DFT results

Calculations on Ta₃Fe₇CoSn (space group R3m) with PET-OMat-S (machine-learned potential) yield a formation energy of -0.15 eV/atom.

With HSE06+D3(BJ), we obtain for a Gd-for-Ta substitution in 2H-TaSe₂ (1 in every 8 substituted) (remark: doubtful: it includes the strain energy of another functional's geometry) a substitution energy of -0.86 eV.

Calculations on Sr₆ZnBi₂ (space group P6̄2m) with HSE yield a density of states within about 0.2 eV of the Fermi level of 0.470 states/eV per atom.

Calculations on BaSr3SnS5 (space group Cm) with GGA-PBEsol yield a formation energy of -1.82 eV/atom.